First-principles data

La3AlGe [Pm-3m, no. 221] was studied in PBEsol, where its Poisson's ratio (Hill average) equals 0.277, its longitudinal speed of sound in a polycrystal equals 3.923 km/s, its transverse speed of sound in a polycrystal equals 2.180 km/s and its elastic Debye temperature equals 218.9 K.
Within PBEsol, Pb3ZrPtSe7 [I4mm, no. 107] is found to have a density of 7.531 g/cm³, a mean distance to the nearest neighbour of 2.621 Å, a lattice constant a of 4.982 Å, a lattice constant c of 25.95 Å and a mean distance from the Se site to its first shell of neighbours of 2.585 Å.